Simulation summary

Pt2SiS6 in Pnnm by r2SCAN+rVV10 → net magnetic moment μ 0.00 Bohr magnetons per atom
Ba$_{2}$Sn$_{3}$O$_{8}$ in C2/m, monoclinic, (100) face by r2SCAN → ionization potential (IP) 3.28 eV